{"formula": "tetragonal SnAl3Zn4La2", "sg": "#115", "xc": "r²SCAN", "volume [Å³ per atom]": 20.7}
{"formula": "monoclinic Np2ScLi3Se6", "sg": "#12", "xc": "r²SCAN", "electron effective mass m* [m_0]": 0.42}
{"formula": "tetragonal Zn2AgLa3", "sg": "#123", "xc": "r²SCAN", "shear modulus G [GPa]": 22.3, "modulus of elasticity [GPa]": 58.5, "lateral contraction ratio ν": 0.31, "calculated density [g/cc]": 6.75, "inverse volume compressibility [GPa]": 50.7, "universal anisotropy index A^U": 0.86}
{"formula": "LiBH4 phase III", "xc": "r²SCAN", "avg. Bader vol. (Li) [Å^3]": 3.8, "avg. Bader vol. (B) [Å^3]": 4.0, "avg. Bader vol. (H) [Å^3]": 10.6}